reaction Ru(acac)2(CO)* → Ru(acac)2* + CO* on Al-terminated RuAl(100), acac: acetylacetonate; rev-vdW-DF2 (remark: the saddle has no imaginary mode on a rigid slab); Ru-C bond length in the transition state (breaking bond): 3.28 Å; transition-state net Bader charge of the adsorbate: -4.97 e; ΔZPE‡ (forward): -0.06 eV
a-SiO2 with OH:Si = 1:6 (Si36O75H6 cell), reaction Si-O + H2 → Si-H + H-O of one molecule with one Si-O bond, at one 1.61 Å bond picked as typical, with the attacked Si bonded to 4 O, and the leaving O to 2 Si at an angle of 157° to the bond, with the molecule beside it, before it reacts; r2SCAN+rVV10 (remark: the glass is a bond-switching model); q_Bader(attacked Si): 3.28 e; net atomic charge of the leaving O from Bader analysis: -1.64 e; Bader charge on the attacking H atom of the molecule: -0.04 e; atoms-in-molecules (AIM) net charge of the transferred hydrogen: 0.05 e